DFT results

With r²SCAN, we obtain for a fluorine dopant on an oxygen site in argutite (GeO2) (in the q = +1 charge state) a nearest-neighbor F–Ge distance (2 Ge atoms) of 2.02 angstrom, a F–Ge bond-stretching stiffness for each of the 2 Ge atoms closest to F of 0.8 eV/Å², a d(F–Ge) for the 3rd nearest Ge atom of 2.07 angstrom, a F–Ge stretching force constant for the 3rd nearest Ge atom of -0.8 eV/Å², a d_NN(F–O) of 2.41 angstrom and a bond-stretching force constant k between F and its nearest O neighbor of 5.8 eV/Å².